Calculated properties

We ran DD-PBE0 on HSE06 geometries on Al on Hf's site next to Al on Hf's site in HfO2 [Pca21] (charge -1, spin 1/2, about C1 symmetry, nucleus: Hf with 7 O at 2.05 to 2.31 Å, 3.56 Å from the atom with the most spin) (remark: this charge is never the stable one; the electron may be partly the host's own) and found that its ∫(ρ↑ − ρ↓) dV over the atom's Voronoi cell is 0.001 electrons.